crystal	symmetry	method	result
Y2MnAl4Ge2	I4/mmm	DFT-PBEsol	D_calc 4.872 g cm⁻³; mean NN distance 2.633 Å; cell length a 4.094 Å; lattice constant c 19.76 Å; average of the 8 shortest interatomic distances from the Mn site 2.444 Å
ScRb2SbS4	P2/m	DFT-r2SCAN	D_calc 3.722 g cm⁻³; mean NN distance 2.821 Å; cell length a 6.932 Å; b-axis length 3.951 Å; lattice constant c 7.910 Å; angle β between the conventional lattice vectors a and c 106.4 °